DFT results

* amorphous In-Ga mixed oxide with a molar In-to-Ga ratio of 1:2, O atom (bonded to 2 In and 1 Ga; 3.79 Å from the defect) at interstitial H (charge -1; as a hydroxyl; nearest metals In at 2.5 Å, In at 2.5 Å, Ga at 2.5 Å, Ga at 2.6 Å and In at 2.6 Å): HSE06 on r2SCAN geometries (remark: such values missed their lab check; a learned potential made the glass; metals trap two of the electrons, and in HSE06 such forms are almost never as stable as charge +1) quadrupole coupling C_Q of ¹⁷O 5.19 MHz
* V_O defect in amorphous In-Si oxide, In/Si = 14/1: DD-PBE0 (remark: a learned potential made the glass; leaves out levels buried in the valence band; some of its traps are shallow in r2SCAN, and may ionise in a larger cell) standard deviation over sites of the filled Kohn-Sham defect level (charge 0) 0.48 eV
* CuAu-I GaAlAs$_2$, Rh atom occupying an Al lattice site, an ordered alloy: DD-RSH-CAM (remark: less sure for a partly filled d or f shell) transition level above valence band (+1/0) 0.45 eV, transition level below conduction band (+1/0) 1.57 eV, transition level above valence band (0/-1) 0.78 eV, transition level below conduction band (0/-1) 1.23 eV
* bare (010)-oriented β-Ga$_2$O$_3$ surface, C atom (bonded to 3 H and Si; one of 3 alike) of intact adsorbed SiMe3(NMe2), coverage 0.73 per nm²: HSE06 ΔSCF on r2SCAN+rVV10 geometries (remark: not checked against measurements; the surface is metastable, as it has a lower form) core-level C 1s binding-energy shift (relative to C bonded to 3 H and Si in gaseous SiMe3(NMe2)) 0.44 eV
* a-SiO$_2$ surface at a coverage of 4.1 F nm⁻², etch step (*O)3SiF + CH3F(g) → (*O)2SiF2 + *OCH3 (CH3F breaking the Si-O back bond), at the Si that starts bonded to F at 1.56, O at 1.61, O at 1.62 and O at 1.64 Å, whose 1.61 Å bond breaks, 1.45 nm² cell: r2SCAN+rVV10 (remark: this method missed its lab check on barriers; one patch of a glass that a learned potential made; one site of one small amorphous model; other bonds change too; the surface is metastable, as it has a lower form) activation barrier (from the adsorbed state) 2.63 eV, transition-state energy (relative to the separated reactants) 2.28 eV, reverse barrier (from an intermediate) 1.79 eV, overall barrier (largest rise from any state to a later one) 2.63 eV
* the reaction Al(CH3CH(CH2)CH3)3Cl* → Al(CH3CH(CH2)CH3)2Cl* + CH3CH(CH2)CH3* on Al/Ru-terminated RuAl(110): optB88-vdW//rev-vdW-DF2 (remark: the same calculation in rev-vdW-DF2 missed its lab check; a lower path, on which other bonds change too, may exist) activation barrier from the adsorbed reactant 0.71 eV
* initially bare tetragonal SrTiO3(001), SrO-ended, after replacing 2.5 O per nm² by 2 F each, 1.21 nm² cell: HSE06//r2SCAN+rVV10 shift of the vacuum level from the unmodified surface (against the potential deep in the slab) 1.98 eV
* amorphous In-Ga oxide (In:Ga = 3:1), In atom (bonded to 5 O at 2.05 to 2.18 Å), defect-free, quenched sample 5: r2SCAN with semicore states (remark: such values missed their lab check, which had only other elements; a learned potential made the glass; the sign means little, as η is near 1) quadrupole coupling C_Q of ¹¹⁵In 130 MHz
* complex of Ru_W and a nearby H adatom in unsupported monolayer 2H-WS$_2$: rev-vdW-DF2 (remark: not checked against measurements) binding energy (positive if they attract) (between neutral defects) 1.60 eV
* GaN, B atom occupying a Ga lattice site adjacent to an As atom occupying a N lattice site, charge +1, spin 1/2, about Cs symmetry, nucleus: Ga with 4 N at 1.93 to 2.01 Å, 4.77 Å from the atom with the most spin, mean of 2 alike: DD-PBE0 on HSE06 geometries quadrupole coupling eQVzz/h of ⁶⁹Ga 18.2 MHz, net spin on the atom (in its Voronoi cell) 0.010 electrons
* adsorbate-free hexagonal La$_2$O$_3$(0001), F atom (bonded to Mo; one of 3 alike) of intact adsorbed MoF6, coverage 0.83 per nm²: HSE06 ΔSCF on r2SCAN+rVV10 geometries (remark: its lab check passed, but had no case like this; partly dissociated, with a bond stretched by over 18%; at best metastable, as a reacted form is lower; a bond of the surface opens; a little less sure, as it converged slowly) core-level F 1s binding energy (from the vacuum level of the adsorbate-free surface, calibrated to one measured line) 689.54 eV
* Ta-site P in amorphous Ta$_{50}$C$_{25}$N$_{25}$, mean over sites: DFT-r2SCAN (remark: not checked against measurements; a learned potential made the glass; sites were chosen for an easy hop of the host's atom) barrier to hop into a neighbouring Ta vacancy 1.10 eV
* the aqueous cleavage of the Sc-N bond of Sc(OH)2(H2O)-NHSc(OH)2(H2O) (a cluster model of ScN) by HF with H3O⁺, 3 further explicit waters, etchant at 1 mol/L, its parts already together, a path on which the metal first binds the new group: ωB97M-V/C-PCM//B3LYP-D4 (remark: this method missed its lab check; the metal has fewer neighbors than in many solids, so may react far more easily than its film; the metal may hold too few waters; ωB97M-V's barriers on metals are below measured ones; forms with a further bridge, which can be much lower, were left out) Gibbs energy barrier at 25 °C (largest rise from the reactants or any minimum reached first) 57.8 kJ/mol, log10 of the Eyring rate per bond in s⁻¹ (25 °C, 1 mol/L of preassociated etchant) 2.7
* solid Mg(tmeda)(hfac)2, molecular crystal, space group C2/c, 2 formula units per primitive cell: rev-vdW-DF2 (remark: this method missed its lab check on differences between like compounds; probably too high, as the crystal has no thermal expansion or disorder) sublimation entropy at 298 K and 1 bar 263 J/(mol K)
* gas-phase ligand exchange between Hf(N(CH$_3$)$_2$)4 and SiHCl$_3$ yielding Hf(N(CH$_3$)$_2$)3(SiCl$_3$) and HN(CH$_3$)$_2$: ωB97X-D3(BJ) Hf-Si distance (new bond in the first product) 2.72 Å, Hf-Si Mayer bond order (new bond in the first product) 0.83, Hirshfeld charge on the Hf in the first product 0.59 e, H-N distance (new bond in the second product) 1.01 Å, H-N Mayer bond order (new bond in the second product) 0.98
* otherwise H-covered Ge(001)-2×1, reaction GeCl3* + H* → GeCl2* + HCl(g) (elimination from an adsorbed fragment; the group's Cl leaves with the other site's H) at neighbouring atoms of two dimers in one row (Ge-GeCl3 and Ge-H), 2.56 nm² cell: HSE06-D3(BJ)//r2SCAN+rVV10 (remark: not checked against measurements) reaction energy (to the separated products, at the best site found) 1.45 eV
* amorphous In-Zn mixed oxide with a molar In-to-Zn ratio of 1:3, O atom (bonded to 4 Zn; 4.00 Å from the defect) at two interstitial H from a split H2 (charge 0; as one H on metal and a hydroxyl; the metals nearest to either H are Zn at 1.6 Å, Zn at 2.3 Å, Zn at 2.4 Å, Zn at 2.4 Å and Zn at 2.6 Å): DFT-r2SCAN (remark: not checked against measurements; a learned potential made the glass; with the core hole its sign may differ) initial-state O 1s binding-energy shift (relative to its element's mean in the defect-free film) -0.14 eV, initial-state O 1s binding-energy shift (relative to the same atom without the defect) 0.13 eV
* a single Au adatom on Ir(111) under 1.5% of biaxial tension: transition-state theory on r2SCAN+rVV10 (remark: not checked against measurements; the program warned about an electronic state) rate per path of hopping in the easiest direction (25 °C) 9.8e+08 s⁻¹, rate per path of hopping in the easiest direction (100 °C) 4.1e+09 s⁻¹, rate per path of hopping in the easiest direction (250 °C) 2.1e+10 s⁻¹, rate per path of hopping in the easiest direction (400 °C) 5.3e+10 s⁻¹
* Pd atom inserted into amorphous InGaZnO$_4$, charge +2, mean over cells: DD-PBE0 on r2SCAN geometries (remark: not checked against measurements; a learned potential made the glass; a saddle is unconfirmed; a lower path may be missing) barrier to migrate 10 Å from its lowest site 3.03 eV
* β-Si3N4(0001) with 6.0 OH and 6.0 NH per nm², ordered monolayer of the silanetriol C12H28O3Si (O-H* + R-Si(OH)3 → O-Si(OH)2R* + H2O, R = dodecyl), 4 molecules per nm², 2 per cell: optB88-vdW on rev-vdW-DF2 geometries (remark: not checked against measurements; the silanes aren't cross-linked; the uncoated surface has a lower, rebuilt form) reaction energy per molecule (from the uncoated surface and the gas, negative if favourable) -1.76 eV
* TaAl$_3$ [I4/mmm], D022 structure, in shear on (110) along [1-11], other stresses relaxed: DFT-r2SCAN (remark: not checked against measurements; in r2SCAN an instability sets in before the peak) engineering shear strain at the peak stress 21 %
* reaction AlCl* → Al* + Cl* on Al/Rh-terminated RhAl(110) precovered with 5.9 Cl per nm², 1.01 nm² cell: rev-vdW-DF2 (remark: this method missed its lab check on clean surfaces' barriers; any barrier to entering the layer is left out; only an estimate, as no saddle converged) energy of the transition state relative to the gas-phase reactant -1.04 eV
* reaction Si2Cl6* → 2 SiCl3* on Si-terminated CoSi2(111) precovered with 3.4 acac per nm², 1.49 nm² cell, acac: acetylacetonate: RPBE//rev-vdW-DF2 (remark: the layer has a lower arrangement that the search missed; counts from the reactant's rearranged layer; the top may be too high, as its layer is in a higher form than the reactant's; the barrier may be too low, as DFT didn't follow the whole path) energy of the transition state relative to the gas-phase reactant 2.01 eV
* amorphous In-Ga-Zn oxide (In:Ga:Zn = 3:1:2), O atom (bonded to 1 In, 1 Ga and 1 Zn; 3.88 Å from the defect) at interstitial H (charge -1; as a hydroxyl; nearest metals Ga at 2.3 Å, In at 2.6 Å, In at 2.8 Å, In at 2.8 Å and Ga at 3.0 Å): HSE06 on r2SCAN geometries (remark: such values missed their lab check; a learned potential made the glass; it may ionize in a larger cell; metals trap two of the electrons, and in HSE06 such forms are almost never as stable as charge +1) quadrupole coupling C_Q of ¹⁷O 5.01 MHz
* monoclinic ZrO$_2$ [P2$_1$/c], Sc atom occupying a Zr lattice site adjacent to a C atom occupying an O lattice site, charge +1, spin 1, on the O site with 3 Zr at a mean 2.09 Å, about C1 symmetry: PBEsol on HSE06 geometries net spin on all the C atoms 1.08 electrons, net spin on all the O atoms 0.56 electrons, net spin on all the Sc atoms 0.09 electrons, net spin on all the Zr atoms 0.27 electrons
* Cu [Fm$\bar{3}$m], pair of substitutional iridium (replacing copper) and interstitial carbon atoms, 108-site supercell: DFT-r2SCAN (remark: not checked against measurements) binding energy (of the most stable configuration found, positive if they attract) 0.494 eV
* polar orthorhombic Pca21 phase of ZrO$_2$ in which aluminum replaces 6.25% of the cations, filling consecutive cation planes normal to c one at a time, and 1.56% of the oxygen atoms are removed for charge balance, stress-free, Zr30Al2O63 cell, single domain, axis 1 the long one and 3 along the polarization as counted from fluorite: DFT-r2SCAN (remark: not checked against measurements) elastic constant C11 286 GPa, elastic constant C22 376 GPa, elastic constant C33 369 GPa, elastic constant C23 123 GPa, elastic constant C13 78 GPa, elastic constant C12 113 GPa
* sapphire (Al$_2$O$_3$), O vacancy defect adjacent to a Hf atom occupying an Al lattice site, charge -2, spin 1/2, about C1 symmetry, nucleus: Al with 6 O at 1.79 to 2.00 Å, 3.0 Å from the atom with the most spin: DD-PBE0 on HSE06 geometries net spin on the atom (in its Voronoi cell) 0.004 electrons
* amorphous Al$_2$O$_3$ sandwiched between W(110) electrodes with 6.2 additional O atoms/nm², added Si atom (bonded to 4 O at 1.60 to 1.66 Å; 3.1 Å into the amorphous Al2O3 from the electrode's outer plane) at Si on Al's site (3.1 Å into the amorphous Al2O3 from the electrode's outer plane) in a stack: PBEsol ΔSCF on r2SCAN geometries (remark: atoms' shifts narrowly missed their lab check; one small model of the interface; the stack has a lower, rebuilt form; includes a wider rearrangement of the stack; the oxide's binding energies are probably too high) core-level Si 2p binding energy (from the Fermi level, calibrated to one measured line) 103.24 eV
* third TS in the Si-Ge bond-breaking reaction between OH⁻(aq) and the SiGe model cluster Si(SiH$_3$)$_2$(OH)-GeH$_3$, 3 further explicit waters, etchant at 1 mol/L, associative path; at this point: H transfer: B3LYP-D4/C-PCM Si-Ge distance (bond to the leaving group) 4.101 Å, magnitude of the imaginary frequency 1403 cm-1
* Mg diffusion along the Σ19 (331)[1-10] symmetric tilt grain boundary in fcc Al: DFT-PBEsol (remark: the same calculation in r2SCAN missed its lab check; may depend on the cell's width) migration barrier of the Mg interstitial or interstitialcy (along [1-10]) 0.81 eV, migration barrier of the Mg interstitial or interstitialcy (along [11-6]) 0.99 eV
* amorphous Ga-Zn mixed oxide with a molar Ga-to-Zn ratio of 2:1, O atom (bonded to 2 Ga and 1 Zn; 2.12 Å from the defect) at interstitial H (charge +1; as a hydroxyl; nearest metals Zn at 2.4 Å, Ga at 2.4 Å, Ga at 2.5 Å, Zn at 2.6 Å and Ga at 2.7 Å): LAK on r2SCAN geometries (remark: such values missed their lab check; a learned potential made the glass) quadrupole coupling C_Q of ¹⁷O 4.37 MHz